NaInW₂O₈ (sodium indium tungstate) (P2, #3) | MACE-MPA-0 (machine-learned potential) | E_rel (reference: P2/c ordering, 0% unlike pairs) 9.748 meV atom⁻¹